First-principles data

Q: What does transition-state theory on r²SCAN+rVV10 give for the reaction MoOF4 → MoF4* + O* at a full inhibitor layer of bis(dimethylamino)dimethylsilane (bound by SiMe2(NMe2)2 → SiC4H12N* + C2H6N*; 1.3 per nm²) on bare W(110) slab (10 Pa gas pressure, 1.48 nm² cell) (remark: not checked against measurements; from a constrained structure, not a true saddle; the top may be a constrained point on the way into the layer; with estimated vibrations)?
A: The activation energy of the reaction from the adsorbed state, from the local Arrhenius slope at 400 °C is 0.22 eV, the log10 A (s⁻¹), reaction from the adsorbed state, 400 °C is 13.6, the lg(k/s⁻¹) for the reaction starting from the adsorbed state, 400 °C is 11.9, the log10 k_r (reverse reaction, k_r in s⁻¹) at 400 °C is -0.3 and the log10 of the reaction probability per surface collision at 400 °C is 0.0.

Q: What does r²SCAN give for an In atom (neighbours O at 2.15, 2.18, 2.19, 2.28, 2.29 and 2.34 Å; nearest metal Ga at 3.28 Å; 4.48 Å from the defect) at an O vacancy holding two H (charge +1; as one H on metal and a hydroxyl; the missing O was bonded to 1 In and 2 Ga; nearest metals Ga at 2.0 Å, Ga at 2.2 Å, In at 2.3 Å, Zn at 2.9 Å and Zn at 3.0 Å) in InGaZnO4 in the amorphous state (remark: not checked against measurements; a learned potential made the glass; it may ionize in a larger cell; this method's Ga and In couplings were 30 to 70% too small in two measured radicals; the isotropic part lacks core polarization; this form is never the stable one in HSE06)?
A: The Fermi contact term for ¹¹⁵In is 167 MHz, the ¹¹⁵In hyperfine coupling tensor principal component (smallest in magnitude) is 166 MHz, the principal ¹¹⁵In hyperfine coupling constant of intermediate magnitude is 166 MHz and the principal value of A(¹¹⁵In) with the largest magnitude is 168 MHz.

Q: What does r²SCAN on HSE06 geometries give for interstitial Ni in wurtzite GaN (P63mc) (charge +2, spin 1, about C3v symmetry, nucleus: N with 4 Ga at 1.99 to 2.01 Å and 1 Ni at 2.32 Å, 2.32 Å from the atom with the most spin, mean of 3 alike) (remark: in a test radical the isotropic part was over 25% off the all-electron value)?
A: The a_iso(¹⁴N) is 10.2 MHz and the axial part b of the ¹⁴N hyperfine interaction (A∥ = a_iso + 2b) is 2.33 MHz.

Task: estimate the B2GP-PLYP-D3(BJ)//ωB97X-D3(BJ) result for the gas-phase ion-pair formation e⁻ + ScCp3 → ScCp2⁺ + Cp⁻ + e⁻ (remark: not checked against measurements).
Answer: 0 K thermochemical threshold energy 6.49 eV

Q: What does r²SCAN give for a regular C-C bond with added 2 H near the interface of SiO2 on the polar faces of 4H-SiC (model 4) (1.1 Å into the 4H-SiC from interface 1, the Si face, (0001), of 4H-SiC against SiO2) (remark: one site in one model; the defect moves or rebonds away from this site; this method missed its lab check)?
A: The C–H interatomic distance, q = 0 is 1.095 Å, the harmonic-approximation C-H stretch wavenumber ν̃ at q = 0 is 3001 cm⁻¹, the anharmonic ν(C-H), q = 0 is 2877 cm⁻¹, the harmonic C–deuterium stretch wavenumber, q = 0 is 2203 cm⁻¹ and the C-D stretch frequency including anharmonicity, defect charge 0 is 2136 cm⁻¹.

Task: estimate the r²SCAN+rVV10 with its own Born charges and ε∞ result for rutile TiO2 ((111) film strained 25% of the way to the lattice of IrO2, space group C2/m, the ideal rutile cell's axes a ≤ b, single domain at 0 K and fixed strain) (remark: this method missed its lab check; its symmetry isn't settled; undoped rutile TiO2 comes out much too soft).
Answer: static dielectric tensor component ε_aa 218, b-axis static k value 218 and static k value in the c direction 392

Task: estimate the GGA-PBEsol result for rutile TiO2 with 2 La for Ti and 2 F for O in 8 formula units (lowest arrangement found, stress-free, space group P1, the ideal rutile cell's axes a ≤ b, single domain at 0 K and fixed strain) (remark: the same calculation in r2SCAN+rVV10 missed its lab check; the rutile cell is partly reconstructed; undoped rutile TiO2 comes out much too soft).
Answer: min. principal dielectric constant (static) 13.3, intermediate principal value of the static permittivity tensor 43.9 and static dielectric constant ε_s (largest principal component) 46.6

Q: What does r²SCAN+rVV10 give for the reaction Si-Si + H2 → Si-H + H-Si of one molecule with one Si-Si bond in hydrogenated amorphous silicon, with 10% H (modelled as H12Si108) (at one 2.36 Å bond picked as typical, with the attacked Si bonded to 4 Si, and the leaving Si to 4 Si at angles of 88°, 102° and 111° to the bond) (remark: barely checked against measurements; a learned potential made the glass; other bonds change too; probably about 0.2 eV too low, to judge by coupled cluster on molecules)?
A: The reaction barrier measured from the molecule's most stable state beside the bond is 1.55 eV.

Task: estimate the r²SCAN+rVV10 result for H2 adsorbed on AlN(0001), with NH2 on three in four of the top Al atoms and NH3 on the rest, carrying the product of N-H* + Mo(NtBu)2(NMe2)2 → N-Mo(NtBu)2(NMe2)* + HNMe2 (1.00 nm² cell) (remark: the polar slab has an unscreened field; the precursor's own reaction is doubtful).
Answer: change in the surface-normal dipole moment per cell on adsorption, positive if its positive end is on the vacuum side 0.00 e Å, ZPVE contribution to the adsorption energy 0.03 eV and entropy of adsorption in the harmonic approximation at 250 °C and 1 bar -53 J/(mol K)

Q: What does harmonic transition-state theory on rev-vdW-DF2 give for the bond-breaking step that turns adsorbed AlCl3I into adsorbed AlCl3 plus iodine adatom on Al/Sc-terminated Al3Sc(111) (remark: this method missed its lab check on barriers)?
A: The log10 of the forward rate constant in s⁻¹ at 200 °C is 10.5, the log10 of the forward rate constant in s⁻¹ at 300 °C is 10.8, the log10 of the forward rate constant in s⁻¹ at 400 °C is 11.0 and the log10(k_rev/s⁻¹) at 300 °C, per site at unit coverages is 4.5.

Q: What does GGA-PBEsol give for the B step edge (close-packed, triangular microfacet) on the (111) face of aluminium (Fm-3m) (no reconstruction, monolayer-high, from the (331) vicinal surface with 5.7 Å wide terraces) (remark: rough, as it depends on the slab's thickness; such dipoles came out smaller than the few measured ones)?
A: The step dipole moment per repeat unit (positive when it reduces the work function) is 0.017 D.

Q: What does PBEsol ΔSCF on r²SCAN geometries give for the hydrogen–germanium complex (H_i–Ge_Al) in sapphire (aluminum(III) oxide) (charge -2, atom: Al with 1 H at 1.72 Å and 6 O at 1.90 to 2.05 Å, 1.7 Å from the defect) (remark: such values missed their lab check, which had only other elements)?
A: The E_B(Al 2p) − E_B(Al 2p, perfect crystal) is -0.70 eV.

Q: What does r²SCAN-D4/SMD//B3LYP-D4 give for the wet-etch step in which aqueous NH2O⁻ breaks the Ge-Si bond of the SiGe cluster model GeH2(SiH3)-SiH3 (with 3 extra water molecules treated explicitly, 1 mol L⁻¹ etchant, direct pathway involving no adduct) (remark: this method missed its lab check; the change with temperature is unreliable; ωB97M-V's barriers for Ge and SiGe are far above those from measured etch rates)?
A: The log10 of the Eyring rate constant per bond (s⁻¹) at 80 °C and 1 M etchant is -6.7.

Q: What does r²SCAN (VASP) give for Ge substituting for In at an intrinsic stacking fault (ISF) on (111) in indium monoarsenide (F-43m) (charge state +1) (remark: not checked against measurements; uncertain by about 0.005 eV from the potential step across the fault)?
A: The dopant segregation energy at the site closest to the fault plane, taken from the side of the polar fault with the lower dopant energy, negative values meaning segregation is favored is 0.030 eV and the minimum segregation energy over sites near the planar fault, for the side of the polar fault on which the defect has the lower energy, negative if bound to the fault is 0.001 eV.

Q: What does RPBE give for substitutional hafnium on the copper site (HfCu) in C16 copper dialuminide (remark: not checked against measurements)?
A: The relaxation volume ΔV_rel is 20.5 Å³, the dE_f/dε for biaxial strain in the (001) plane, tension positive is -126 meV/% and the slope of defect formation energy vs. axial tensile strain, uniaxial stress in the [100] direction is -40 meV/%.

Task: estimate the r²SCAN on r²SCAN+rVV10 geometries result for one N2 molecule in hydrogenated amorphous silicon carbonitride (a-SiCN:H, 21 at.% H, Si46N32C26H28 cell) (lowest-energy site in one cell, centered 2.57 Å from the nearest atom of the pristine glass, shortest contact N–H 2.60 Å) (remark: not checked against measurements; the glass is a bond-switching model; for the intact gas, which may also react with the glass).
Answer: dissolution energy (referenced to the free gas, negative if favorable) -0.03 eV

Task: estimate the r²SCAN+rVV10 result for HfO2, tetragonal, S.G. P42/nmc, cation sites 6.25% In and 6.25% Ta (zero external stress, random alloy modelled by one Hf28In2Ta2O64 SQS) (remark: this method missed its lab check).
Answer: relative energy with respect to the ferroelectric Pca2_1 phase 73.6 meV per formula unit

Task: estimate the PBE0-D3(BJ)//ωB97X-D3(BJ) result for the splitting of a free Y(SiH3)Cl2 molecule into neutral Y(SiH3)Cl and Cl fragments (remark: not checked against measurements).
Answer: dissociation energy at 0 K 5.29 eV

Q: What does GGA-PBEsol give for RP-structured Ca4Hf3O10 (fully relaxed, space group P21/c, axes of the ideal Ruddlesden-Popper cell with a ≤ b) (remark: the same calculation in r2SCAN+rVV10 missed its lab check; the Ruddlesden-Popper cell can't hold tilts that may lower it)?
A: The soft-mode frequency along the a axis is 174 cm⁻¹, the soft-mode frequency (E ∥ b) is 174 cm⁻¹, the soft-mode frequency ω_s in the c direction is 130 cm⁻¹, the soft-mode dielectric strength normalised to the sum over all polar phonons (E ∥ a) is 0.15, the soft-mode fraction of the ionic dielectric tensor component ε_ion,bb is 0.15 and the soft-mode dielectric strength normalised to the sum over all polar phonons (E ∥ c) is 0.10.

Task: estimate the transition-state theory on rev-vdW-DF2//r²SCAN+rVV10 result for the reaction O-H* + MoCl5 → O-MoCl4* + HCl at a full inhibitor layer of benzotriazole (bound by benzotriazole + OH* → C6H4N3* + H2O; 2.1 per nm²), less one molecule per cell, on amorphous SiO2 surface with an OH density of 4.1 nm⁻² (10 Pa gas pressure, 1.45 nm² cell) (remark: not checked against measurements; one patch of a glass that a learned potential made; the reference layer relaxed to a lower form; the slab has a lower form; with estimated vibrations).
Answer: log10 of the site-normalised net rate (s⁻¹) at 250 °C, parallel reactions not considered 0.3, log10 of the site-normalised net rate (s⁻¹) at 400 °C, parallel reactions not considered 0.0 and log10 of the site-normalised net rate (s⁻¹) at 550 °C, parallel reactions not considered -0.1

Task: estimate the RPBE//rev-vdW-DF2 result for the reaction NH3* + Cl* → NH2* + HCl* on Rh(211) (remark: only an estimate, as no saddle converged; a reactant or product has no intact minimum).
Answer: activation energy relative to the separately adsorbed reactants 2.03 eV

Task: estimate the r²SCAN result for a near-interface Sb_Si defect on a Si DB site (three N neighbors) in the SiO2/Si3N4 stack (d_int = 6.8 Å (in a-Si3N4, from interface #1)) (remark: one site in one model; shallow levels aren't counted; the defect moves or rebonds away from this site).
Answer: equilibrium charge state for E_F = E_VBM of a-Si3N4 0.00 e and equilibrium charge state at E_F = E_C in a-Si3N4 -2 e

Q: What does rev-vdW-DF2 give for W in place of one Si atom in the top plane of the Mo/Si-terminated tetragonal MoSi2(110) surface (remark: this method missed its lab check on pure metals)?
A: The ΔE_sub (W from W(s), Si to Si(s)) is 1.06 eV and the segregation energy ΔE_seg referenced to a like site 4.5 Å beneath the surface (negative values favour this site) is -2.12 eV.

Q: What does r²SCAN+rVV10 give for the etch step HBr(g) → Br (on 2 Zr) + H (on 1 O) (HBr splitting its H-Br bond, starting over Zr and O) on clean monoclinic ZrO2(001) surface (cell area 1.07 nm²) (remark: not checked against measurements; the surface is metastable, as it has a lower form)?
A: The reaction energy from separated reactants to product is -2.32 eV.

Task: estimate the transition-state theory on optB88-vdW//r²SCAN+rVV10 result for tricarbonyl(1,3-cyclohexadiene)ruthenium adsorbed on a full inhibitor layer of butanal (bound by butanal → C4H7O* + ½ H2; 5.6 per nm²) on clean TiN(100) (surface cell area 1.78 nm²) (remark: not checked against measurements; its electronic state is in doubt; with estimated vibrations).
Answer: activation energy for molecular desorption from the Arrhenius equation at 250 °C 0.72 eV, log10 of the rate constant for non-dissociative desorption in s⁻¹ at 150 °C 9.4, log10 of the rate constant for non-dissociative desorption in s⁻¹ at 250 °C 11.1 and log10 of the rate constant for non-dissociative desorption in s⁻¹ at 350 °C 12.2

Q: What does HSE06 ΔSCF on r²SCAN geometries give for substitutional arsenic on the oxygen site (AsO) in m-hafnium(IV) oxide (charge +1, on the O site with 3 Hf at 2.04 to 2.14 Å, atom: O with 1 As at 1.98 Å and 3 Hf at 2.09 to 2.21 Å, 2.0 Å from the defect) (remark: such values missed their lab check)?
A: The O 1s core-level shift relative to the same site in the perfect crystal is 0.96 eV and the O 1s binding energy minus its site-averaged value in the defect-free lattice is 0.70 eV.

Task: estimate the r²SCAN + Boltzmann transport with a constant relaxation time result for TlCu4Se3 (P4/mmm) (after r2SCAN structural relaxation) (remark: this method missed its lab check on Hall coefficients for a constant mean free path; the mean Hall coefficient's sign depends on the scattering that is assumed; so anisotropic that a polycrystal's value can lie far from the mean).
Answer: ordinary R_H (B ∥ a, B → 0, 295 K) -4.25 ×10⁻¹⁰ m³/C, 295 K low-field ordinary Hall coefficient (B along c, electrons negative, holes positive) 3.21 ×10⁻¹⁰ m³/C and low-field ordinary Hall constant at 295 K, averaged over field directions (positive if hole-like) -1.76 ×10⁻¹⁰ m³/C

Q: What does r²SCAN with HSE06 band edges + a polaron self-interaction correction give for substitutional gadolinium on the zirconium site (GdZr) in hafnium zirconate (P2_1) (alloy with ordered site occupancies) (remark: a charge may not be stable; such peaks were too low in GaN; this method missed its lab check on levels)?
A: The vertical emission energy for radiative electron capture by the 0 state is 3.89 eV.

Task: estimate the r²SCAN+rVV10 result for Zr interstitial within a freestanding 1T-ZrS2 monolayer (remark: a carrier spreads over the cell; the same atoms are lower as another defect; such values missed their lab check).
Answer: charge-state transition level (+1/0) referenced to the VBM 1.35 eV, charge-state transition level (+1/0) under the CBM 0.19 eV and (+1/0) transition level referenced to vacuum -5.45 eV

Task: estimate the rev-vdW-DF2//r²SCAN+rVV10 result for the reaction Sc(NMe2)* + F* + Ga(NMe2)3(g) → Sc(NMe2)2* + GaF(NMe2)2(g) at a top Sc atom (originally bonded to 5 F) on ScF3(100) (5-fold-coordinated site) (1.62 nm² supercell) (remark: not checked against measurements; a state may be metastable).
Answer: reaction energy of the ligand's uptake 0.90 eV

Q: What does r²SCAN give for an extra Cl atom in amorphous Ti35Si22N43 (mean over cells, most stable site half filled in equilibrium with ideal Cl2 gas) (remark: not checked against measurements; a most stable site has a host atom moved to another place, and a lower one may have been missed; the glass itself settled at a site, which makes this unsure; a learned potential made the glass)?
A: The gas pressure at 25 °C as log₁₀(p/bar) is -43.3, the gas pressure at 100 °C as log₁₀(p/bar) is -32.8 and the gas pressure at 400 °C as log₁₀(p/bar) is -14.3.

Q: What does PBE0-D3(BJ)//ωB97X-D3(BJ) give for the ligand-exchange pathway from WOCl4 + Al(CH3)3 to WO(CH3)Cl3 + Al(CH3)2Cl in the gas phase (remark: not checked against measurements)?
A: The ΔH_TS (298 K, singlet, step 1 of 2, vs. separated reactants) is -45.2 kJ/mol.